Simulation summary

Task: estimate the vdW-DF-cx result for delta-molybdenum mononitride [P63mc].
Answer: density of states within about 0.4 eV of the Fermi energy 0.399 states/eV per atom